First-principles data

HSE06 ΔSCF on r2SCAN geometries predicts that a nearest-neighbor N_As–Cu_Ga pair in cubic gallium monoarsenide (charge -2, atom: Cu with 1 N at 2.10 Å and 3 As at 2.46 to 2.47 Å, part of the defect) (remark: such values missed their lab check, which had only other elements; one k-point can split like atoms by about 0.3 eV) has a Cu 2p BE shift referenced to the copper-on-gallium defect with charge -2 of -0.27 eV.
HSE06 ΔSCF on r2SCAN geometries gives a nearest-neighbor Cl_O–Cl_O pair in cuprite red copper oxide (charge -2, atom: Cu with 1 O at 2.09 Å and 6 Cu at 2.41 to 2.69 Å, bonded to the defect's own Cu) (remark: such values missed their lab check, which had only other elements) a Cu 2p core-level shift relative to the perfect crystal of -1.20 eV.
HSE06 ΔSCF on r2SCAN geometries predicts that a nearest-neighbor Cuᵢ–La_Al pair in corundum (aluminum(III) oxide) (charge +1, atom: Cu with 6 O at 2.02 to 2.12 Å and 2 Al at 2.17 to 2.26 Å, part of the defect) (remark: such values missed their lab check, which had only other elements) has a Cu 2p BE shift referenced to the copper-on-aluminum defect with charge -2 of 2.76 eV.